Simulation summary

KInO2 (space group R-3m), Zn substituting for In, 1 in 7 by EV93 => net spin magnetic moment per cell 0.999 μB, highest spin magnetic moment among all atomic sites 0.114 μB
InAl2BP4 (space group #160), neutral boron vacancy, 32-atom cell by BLYP => net spin magnetic moment per cell 1.004 μB, highest spin magnetic moment among all atomic sites 0.152 μB
rutile TiO2 (space group P42/mnm), Sr substituting for Ti, 1 in 16 by r2SCAN+D3(BJ) (remark: doubtful: the cell isn't fully relaxed) => net spin magnetic moment per cell 0.908 μB, highest spin magnetic moment among all atomic sites 0.691 μB
ScIn6GaN8 (space group #12), neutral indium vacancy (site 2 of 3), 32-atom cell by r2SCAN+rVV10 => net spin magnetic moment per cell 3 μB, highest spin magnetic moment among all atomic sites 0.421 μB
Sn3Ge8Si (space group #156), arsenic replacing silicon, 1 in 4 by r2SCAN+D3(BJ)-ATM (remark: doubtful: the moment doesn't fit the electron count, so bands are partly filled on this k-mesh) => net spin magnetic moment per cell 0.774 μB, highest spin magnetic moment among all atomic sites 0.070 μB
ZB indium(III) arsenide, manganese replacing indium, 12.5% Mn by PBEsol => net spin magnetic moment per cell 4 μB, highest spin magnetic moment among all atomic sites 3.615 μB
CsZn4P2As (space group #123), neutral arsenic vacancy, 32-atom cell by r2SCAN+D3(BJ) (remark: doubtful: the moment doesn't fit the electron count, so bands are partly filled on this k-mesh) => net spin magnetic moment per cell 0.868 μB, highest spin magnetic moment among all atomic sites 0.030 μB
UNiO4 (space group #74), neutral nickel antisite on the uranium site, 24-atom cell by r2SCAN => net spin magnetic moment per cell 6 μB, highest spin magnetic moment among all atomic sites 1.290 μB